| compound | case | method | remark | smallest bonded Ru–Al distance [Å] | longest Ru–Al bond [Å] | minimum bond distance r_min(Ru–Ru) [Å] | longest Ru-Ru bond distance [Å] | Ru–Si bond length to the adsorbate [Å] | Ru–Cl bond length to the adsorbate [Å] |
|---|---|---|---|---|---|---|---|---|---|
| bare RuAl(110) surface | surface Ru atom (bonded to 6 Al and 4 Ru, and to Si and Cl of the adsorbate; 0.2 Å above the adsorbate-free surface's top heavy atom; one of 2 alike) beside reacted SiMeCl3 (split into CH3Si (on Al and Ru) and 3 × Cl (on Al and Ru)), coverage 1.00 per nm² | r2SCAN+rVV10 | other products may be lower | 2.58 | 2.74 | 2.82 | 3.14 | 2.26 | 2.50 |